First-principles data

DFT-PBEsol run on BaPbHf2O6 (P4/mmm), +1.6% biaxial strain in the (001) plane (remark: doubtful) finished: orientationally averaged effective hole mass (harmonic average) = 1.500 mₑ, energy difference ΔE with respect to the unstrained lattice = 8.036 meV per atom